According to r2SCAN, HfTi3Al2C2 [P3m1] has an electronic density of states near the Fermi level (within about 0.4 eV) of 0.351 states/eV per atom.
At the rev-vdW-DF2 level, Mg2Si [Pnma] shows an electronic density of states near the Fermi level (within about 0.4 eV) of 0.202 states/eV per atom.
According to HSE12s, Cl_{N} (site 3 of 3) in trigonal TaNbCN [P3m1] (site fraction 1/12) has an electronic density of states near the Fermi level (within about 0.4 eV) of 0.296 states/eV per atom.
At the PBEsol level, neutral Au_{i} in rhombohedral AuInO2 [R-3m] (supercell of 28 atoms) shows an electronic density of states near the Fermi level (within about 0.4 eV) of 0.087 states/eV per atom.
According to HSE12s, neutral V_{Sr} in tetragonal Sr2Pt3AgAl4 [P-4m2] (supercell of 30 atoms) has an electronic density of states near the Fermi level (within about 0.4 eV) of 0.416 states/eV per atom.
At the r2SCAN+D3(BJ)-ATM level, a neutral Pd vacancy (site 1 of 2) in MgPtPd4 [Cmmm] (36-atom cell) shows an electronic density of states near the Fermi level (within about 0.4 eV) of 0.870 states/eV per atom.
According to PBEsol, V3C [Pnma] has an electronic density of states near the Fermi level (within about 0.4 eV) of 0.804 states/eV per atom.
According to PBEsol, monoclinic Ag2GeTe3 [Cm] has an electronic density of states near the Fermi level (within about 0.4 eV) of 0.284 states/eV per atom.
According to r2SCAN, Au_{Cu} in tetragonal Pd3CuGa2 [P4/mmm] (site fraction 1/4) has an electronic density of states near the Fermi level (within about 0.4 eV) of 0.346 states/eV per atom.
At the vdW-DF2 level, orthorhombic Co13Ni3 [Amm2] shows an electronic density of states near the Fermi level (within about 0.4 eV) of 1.067 states/eV per atom, a near-EF spin polarization of -52.91 % and a maximum local spin moment of 1.593 Bohr magnetons.
According to HSE12, neutral V_{As} (site 1 of 3) in triclinic Ga8As3Sb5 [P1] (supercell of 32 atoms) has an electronic density of states near the Fermi level (within about 0.4 eV) of 0.077 states/eV per atom.
According to r2SCAN, orthorhombic Nb2WMo4 [Fmm2] has an electronic density of states near the Fermi level (within about 0.4 eV) of 0.546 states/eV per atom.
According to SOGGA, Ti2Ir3Pt3 [Pmmm] has an electronic density of states near the Fermi level (within about 0.4 eV) of 0.478 states/eV per atom.
According to PBEsol, tetragonal ErCrO4 [I4_1/a] has an electronic density of states near the Fermi level (within about 0.4 eV) of 1.127 states/eV per atom and a maximum local spin moment of 2.681 Bohr magnetons.
According to HSE12, neutral N_{i} in rhombohedral Y8Ge3SbTe4 [R-3m] (supercell of 32 atoms) has an electronic density of states near the Fermi level (within about 0.4 eV) of 0.119 states/eV per atom.
At the HSE06 level, neutral Te_{As} (site 1 of 2) in monoclinic Sc6Sb2As3Te [C2/m] (supercell of 36 atoms) shows an electronic density of states near the Fermi level (within about 0.4 eV) of 0.249 states/eV per atom.
According to r2SCAN, LiFePb2O6 [R3] has an electronic density of states near the Fermi level (within about 0.4 eV) of 0.245 states/eV per atom, a near-EF spin polarization of -62.58 % and a maximum local spin moment of 1.371 Bohr magnetons.
At the HSEsol level, Mg_{Cu} (next to 4 Al and 4 Cu) in beta1-Cu3Al (site fraction 1/24) shows an electronic density of states near the Fermi level (within about 0.4 eV) of 0.227 states/eV per atom.
At the r2SCAN+SOC level, Hf_{Sc} in rhombohedral Sc2Pd4ZnIn [R-3m] (site fraction 1/8) shows an electronic density of states near the Fermi level (within about 0.4 eV) of 0.504 states/eV per atom.
According to PBEsol, Co3Si [I4/mcm] has an electronic density of states near the Fermi level (within about 0.4 eV) of 1.322 states/eV per atom, a near-EF spin polarization of -20.72 % and a maximum local spin moment of 0.693 Bohr magnetons.
At the HSE06 level, orthorhombic Nb2PdPtGe2 [Pmc2_1] shows an electronic density of states near the Fermi level (within about 0.4 eV) of 0.427 states/eV per atom and a mixing enthalpy with respect to Pnma NbPtGe and Pnma NbPdGe of -4.918 meV atom⁻¹.
At the r2SCAN level, triclinic HfNiZn11 [P-1] shows an electronic density of states near the Fermi level (within about 0.4 eV) of 0.297 states/eV per atom.
According to vdW-DF2, a neutral C interstitial in Ta5TiC5Si [Cm] (36-atom cell) has an electronic density of states near the Fermi level (within about 0.4 eV) of 0.356 states/eV per atom.
According to PBEsol, a neutral Fe vacancy (next to 3 Co and 5 Fe) in Fe6Co [R-3m] (28-atom cell) has an electronic density of states near the Fermi level (within about 0.4 eV) of 0.954 states/eV per atom, a near-EF spin polarization of 13.48 %, a net spin magnetisation per cell of 59.42 Bohr magnetons and a maximum local spin moment of 2.468 Bohr magnetons.